Simulation summary

r²SCAN run on Am2ReO5 in I4/m finished: ab-plane effective electron mass = 6.0 m_e, effective mass of electrons along the crystallographic c axis = 0.57 m_e